Calculated properties

[hybrid DFT (HSE06)] tetragonal Mg7MoBe8Si16P32 in No. 82: theoretical E_gap = 1.02 eV